compound & symmetry & case & functional & remark & result \\
\hline
gaseous SiMe(OEt)3 & - & name: triethoxy(methyl)silane & ωB97M-V without VV10//ωB97X-D3(BJ) & not checked against measurements & isotropic static electronic polarizability 18.1 Å3 \\
amorphous In-Ga-Zn oxide (In:Ga:Zn = 5:1:3) & - & O atom (neighbours Zn at 2.01 Å (which has 4 O), In at 2.17 Å (6 O), Zn at 2.34 Å (5 O), In at 2.43 Å (6 O), In at 2.48 Å (6 O)), defect-free, quenched sample 2, rearranged to a lower form, 1 eV broadening, energy scale calibrated to ZnO's measured peak & r2SCAN with a full core hole & such values missed their lab check; a learned potential made the glass & O K-edge onset energy (σ = 0.25 Mb) 531.34 eV; E$_{centroid}$ (O K-edge XAS, 528–548 eV) 537.97 eV; E$_{peak}$ (O K-edge XAS, peak 1 of 3) 533.1 eV; E$_{peak}$ (O K-edge XAS, 2nd of 3 peaks) 537.4 eV; energy of the 3rd of 3 absorption maxima at the oxygen K edge 543.8 eV \\
splitting of chemisorbed C$_2$H$_4$ into adsorbed CH$_2$CH and a hydrogen adatom on Al-terminated Al$_3$Ti(110) & - & - & harmonic transition-state theory on rev-vdW-DF2 & this method missed its lab check on barriers & log10(k$_f$/s⁻¹) at 200 °C 5.3; log10(k$_f$/s⁻¹) at 300 °C 6.7; log10(k$_f$/s⁻¹) at 400 °C 7.7; log10(k$_{rev}$/s⁻¹) at 300 °C, per site at unit coverages 6.6; log10 of the reactive uptake coefficient per gas-surface collision at T = 300 °C -6.2 \\
monoclinic HfO$_2$(001), hydroxylated, with 7.6 bridging OH groups per square nanometre & - & etch step HF(g) → F (on 1 Hf) + H (on 1 O) (HF splitting its H-F bond, starting over Hf and O), 1.06 nm² cell & r2SCAN+rVV10 & not checked against measurements & reaction energy referenced to the separated reactants -1.67 eV \\
clean (110) surface of tungsten & - & reaction HfCp2Me2 → Hf(C5H5)2Me* + Me* (HfCp2Me2 = bis(cyclopentadienyl)dimethylhafnium) at a full inhibitor layer of butylphosphonic acid (bound by BuPO3H2 → PC4H10O3* + ½ H2; 5.4 per nm²), 1.48 nm² cell, gas at 10 Pa & transition-state theory on rev-vdW-DF2//r2SCAN+rVV10 & not checked against measurements; a surface atom is drawn up, over an unknown barrier; from a constrained structure, not a true saddle; its electronic state is in doubt; the final products' energy is unknown; the inhibitors move aside, over an unknown barrier; with estimated vibrations & common logarithm of the net per-site reaction rate in s⁻¹ at 150 °C, competition from other reactions ignored -138.6; common logarithm of the net per-site reaction rate in s⁻¹ at 250 °C, competition from other reactions ignored -112.8; common logarithm of the net per-site reaction rate in s⁻¹ at 350 °C, competition from other reactions ignored -95.4 \\
Al$_2$O$_3$(0001) (α phase, clean surface) & - & ordered monolayer of the thiol C11H24S (R-SH → RS* + H*, R = undecyl, H* on a surface anion) & rev-vdW-DF2 & not checked against measurements; a small difference, which magnifies errors & differential reaction energy per molecule from 2.56 to 3.41 molecules/nm² (negative = favorable) -2.0 eV; differential reaction energy per molecule from 3.41 to 5.11 molecules/nm² (negative = favorable) -2.2 eV \\
amorphous InGaZnO4 (cooled at 270 K/ps) & - & O atom (bonded to 1 Ga and 3 Zn; 3.99 Å from the defect) at an O vacancy holding one H (charge -1; as H on metal; the missing O was bonded to 1 In, 1 Ga and 2 Zn; nearest metals Ga at 1.9 Å, Zn at 2.1 Å, In at 2.3 Å, Ga at 2.4 Å and Zn at 2.5 Å) & r2SCAN & such values missed their lab check; a learned potential made the glass; metals trap two of the electrons, and in HSE06 such forms are almost never as stable as charge +1 & ¹⁷O quadrupolar coupling constant C_Q 3.00 MHz; asymmetry η$_Q$ of the quadrupole coupling tensor 0.54 \\
single Mo atom on free-standing graphene with a six-atom vacancy (one ring removed) whose 6 edge atoms are each terminated by one H & - & - & rev-vdW-DF2 on r2SCAN+rVV10 geometries & the same calculation in r2SCAN+rVV10 missed its lab check; a lower state that displaces an atom of the sheet isn't counted & E$_b$ at the lowest-energy site, relative to the free atom (positive = bound) 0.92 eV; energy at the most stable site relative to an adatom on the pristine sheet -0.56 eV \\
isolated neutral As–Cd diatomic system & - & lowest electronic state found, head-on collision, by centre-of-mass energy & scalar-relativistic r2SCAN & not checked against measurements & distance of closest approach at 1 eV 2.093 Å; distance of closest approach at 3 eV 1.896 Å; distance of closest approach at 10 eV 1.646 Å; distance of closest approach at 30 eV 1.394 Å; distance of closest approach at 100 eV 1.124 Å; distance of closest approach at 300 eV 0.893 Å \\
elemental tantalum & Im$\bar{3}$m & in tension along [211], other stresses relaxed & r2SCAN & - & deformation energy ΔE at 1% strain in tension 1.0 meV/atom; deformation energy ΔE at 2.5% strain in tension 6.2 meV/atom; deformation energy ΔE at 5% strain in tension 24.5 meV/atom; deformation energy ΔE at 7.5% strain in tension 52.3 meV/atom; deformation energy ΔE at 8.8% strain in tension 68.6 meV/atom; deformation energy ΔE at 10% strain in tension 85.6 meV/atom \\
elementary step CH$_2$CH* → C$_2$H$_2$* + H* at the Co/Si-terminated (100) surface of CoSi & - & - & harmonic transition-state theory on optB88-vdW//rev-vdW-DF2 & the same calculation in rev-vdW-DF2 missed its lab check on barriers & log10(k$_f$/s⁻¹) at 200 °C -2.4; log10(k$_f$/s⁻¹) at 300 °C 0.3; log10(k$_f$/s⁻¹) at 400 °C 2.2; log10(k$_{rev}$/s⁻¹) at 300 °C, per site at unit coverages 7.2 \\
LuIr3B2 & P6/mmm & - & r2SCAN & - & unit-cell edge length a 5.415 Å; c lattice constant 3.111 Å \\
gas-phase dissociation IrMe(CO)4⁺ → Ir(CO)4⁺ + CH3 & - & - & ωB97M-V//ωB97X-D3(BJ) & not checked against measurements & energy of dissociation at 0 K 1.22 eV \\
gas-phase reaction GeH3(hmds) → GeH3 + hmds & - & hmds: bis(trimethylsilyl)amido & PBE0-D3(BJ) & - & Ge-N bond distance to the departing ligand in the reactant complex 1.846 Å; total Wiberg-Mayer bond index to the leaving ligand 0.87; relaxed force constant of the breaking bond 324 N/m; atoms-in-molecules (AIM) charge on the leaving ligand in the reactant -0.54 e; vertical electronic dissociation energy (unrelaxed fragments) 381 kJ mol⁻¹ \\
diamond cubic Si & Fd-3m & interstitial As, charge 0, spin 1/2, about Cs symmetry, nucleus: As with 3 Si at 2.27 to 2.71 Å, part of the defect and with the most spin & r2SCAN on HSE06 geometries & - & C$_Q$(⁷⁵As) 110 MHz; local spin population from Voronoi analysis 0.403 electrons \\
PtAl & P2$_1$3 & free-standing (100) nanofilm (thickness 0.98 nm), 8 atomic layers, both faces Al/Pt-terminated and cut 0.92 Å above the next Al/Pt layer & PBEsol on rescaled r2SCAN geometries & this method missed its lab check on elements' work functions & work function 4.58 eV \\